DFT results

## Sn3Cu10Li2Y6Ge9 (space group P2), distant pair
HSE06 results
remark: doubtful: it includes the strain energy of another functional's geometry
interaction energy of the pair (negative for attraction): 0.009 eV

## Ta-Nb compound Ta2Nb5 (space group I4/mmm)
LDA results
density of states within about 0.4 eV of the Fermi level: 1.416 states/eV per atom

## La-Sc-Sn compound La9ScSn2 (space group P4/mmm), Va_Sn^0 center, 24-atom cell, μ_i = μ_i(pure element)
HSE06 results
remark: doubtful: it includes the strain energy of another functional's geometry
formation energy: 3.80 eV

## SbSeCl (space group C2/m), isolated sheet, thickness of 4 layers
r²SCAN+D3(BJ) results
hole mass (harmonic mean over directions): 0.596 m_e

## W5Mo3 (space group P4/mmm)
PET-OMat-S (machine-learned potential) results
volume: 16.0 Å³ per atom

## Mo-Mn-Al compound MoMn2Al (space group Fm-3m)
LDA results
remark: doubtful
calculated band gap: 0.00 eV

## AlB2-type TaB2, Al_Ta center, x_Al = 12.5%
r2SCAN results
lattice constant a: 3.066 Å
lattice constant c: 3.330 Å
mean distance from the doped site to its 12 nearest neighbours: 2.405 Å
change in volume per atom: -0.858 %

## 2H-Ag, Nb_Ag center, x_Nb = 2.78%
HSE06 results
density of states within about 0.4 eV of the Fermi level: 0.320 states/eV per atom

## Cu2AlBSe4 (space group I-4), Pb substituting for B, 1 in 4
PBEsol results
calculated widest gap near the Fermi level: 0.398 eV
calculated gap between filled and empty levels: 0.000 eV

## Os2PO5 (space group I4_1/amd)
r2SCAN results
volume: 11.7 Å³ per atom

## MnWN2 (manganese tungsten nitride) (space group P6_3/mmc), Cr_W center, 1 out of 8
optPBE-vdW results
remark: doubtful: it includes the strain energy of another functional's geometry
substitution energy: -0.26 eV

## Bi5SbS3Te6 (space group Cm), sheet, 1 layer
HSE06+D3(BJ) results
calculated band gap: 1.14 eV